Simulation summary

crystal & space group & functional & result \\
\hline
Cd1 Se2 Te1 Zn2 & Cc, #9 & r2SCAN+rVV10 & Young's modulus 59 GPa \\
RbCaScS3 & P21/m & HSE06 hybrid DFT & computed band-gap energy 2.89 eV \\